DFT results

tetragonal MnAgAs in No. 129 / PET-OMat-S (machine-learned potential) (remark: without LO-TO splitting) / highest optical phonon frequency at Γ 188 1/cm